DFT results

According to DFT (r2SCAN), Pt on Si's site at the 90° Shockley partial in Si in Fd-3m (Burgers vector 1/6⟨112⟩, line along ⟨110⟩, glide plane (111), core structure: glide set, with the double-period reconstruction, one defect per 15.4 Å of line) has a nearest-neighbor distance of Pt in bulk, q = 0 of 2.33 angstrom, a q_Löwdin(Pt), bulk, defect charge 0 of 0.39 e and a V_rel in bulk (charge state 0) of -2.2 Å3.